Calculated properties

| crystal | symmetry | system | method | formation energy before relaxation [eV] | net magnetic moment change Δμ [μ_B] |
|---|---|---|---|---|---|
| trigonal Fe5Si | P-3m1 | neutral vacant iron site, 2d position, fractional coordinates 1/3, 2/3, 0.68, iron-rich environment | r2SCAN | 1.57 | -1.9 |